{"compound": "MoP2", "space_group": "Cmc21", "system": "shear strain of +4.5% between the [100] and [010] directions", "method": "rSCAN", "mean density of states in a window of roughly ±0.2 eV centred on EF [states/eV per atom]": 0.161, "total energy per atom referenced to zero strain [meV atom⁻¹]": 11.83, "stress in shear [GPa]": 5.720}